Task: estimate the rev-vdW-DF2 result for Cr on W's site beside a vacancy of Se in free-standing monolayer 2H-WSe2 (remark: its spin or shape changed in this method; not checked against measurements).
Answer: binding energy (positive if they attract) (between neutral defects) -0.05 eV

Q: What does LAK on r²SCAN geometries give for an O atom (bonded to 2 In and 1 Ga at 1.81 to 2.12 Å) in low-density amorphous structure of InGaZnO$_4$ at 4.75 grams per cubic centimetre (pristine structure from quench run 8) (remark: such values missed their lab check; a learned potential made the glass)?
A: The quadrupole coupling C_Q of ¹⁷O is 4.23 MHz.

Task: estimate the r²SCAN+rVV10//rev-vdW-DF2 result for the reaction Zn(C2H5)2F* → Zn(C2H5)2* + F* on Ru(0001) (remark: the same calculation in rev-vdW-DF2 missed its lab check; only an estimate, as no saddle converged; a reactant or product has no intact minimum; further bonds break past the saddle).
Answer: activation barrier from the adsorbed reactant 0.36 eV

Task: estimate the r²SCAN+rVV10 result for the reaction RuO3(OH)* + H2 → RuHO2(OH)2* on amorphous HfO2 with 6.7 OH per nm², carrying the product of O-H* + RuO4 → O-RuO3(OH)* (simulation cell cross-section 1.19 nm²) (remark: its electronic state is in doubt; one patch of a glass that a learned potential made; other bonds change too).
Answer: Bader charge of the reacting Ru atom at the transition state 2.22 e and Bader charge of the reacting O atom at the transition state -0.99 e

Task: estimate the r²SCAN result for Be on Ni's site in B2 NiAl [Pm-3m] (remark: not checked against measurements).
Answer: isotropic principal value of the elastic dipole (positive if it expands the crystal) -0.2 eV

Task: estimate the r²SCAN (VASP) result for Sc_Si at the (4,4) quadruple Shockley stacking fault (4SSF) on (0001) in CSi [P6$_3$mc] (4H, Zhdanov sequence towards the Si face, q = -1).
Answer: Bader charge of Sc (on the site nearest the fault plane) 1.7 e, shortest Sc-C distance (on the site nearest the fault plane) 2.103 Å, displacement of Sc off its site (on the site nearest the fault plane) 0.00 Å, Bader charge of Sc (far from the fault) 1.7 e, shortest Sc-C distance (far from the fault) 2.107 Å and displacement of Sc off its site (far from the fault) 0.07 Å

Task: estimate the r²SCAN-D4//ωB97X-D3(BJ) result for the gas-phase dissociative electron attachment e⁻ + AlMe2(CH2tBu) → AlMe(CH2tBu) + CH3⁻ (remark: not checked against measurements).
Answer: thermochemical threshold energy at 0 K 3.36 eV

Task: estimate the r²SCAN ΔSCF on r²SCAN+rVV10 geometries result for a C atom (bonded to 3 H and Si; one of 3 alike) of intact adsorbed SiMe3(OMe) on clean (010)-oriented NiSi surface (Pnma convention, b shorter than a and c) (adsorbed at a surface density of 0.89 × 10¹⁴ per cm²) (remark: its lab check passed, but had no case like this; the thin slab distorts; the surface is metastable, as it has a lower form).
Answer: core-level C 1s binding energy (from the Fermi level, calibrated to one measured line) 284.56 eV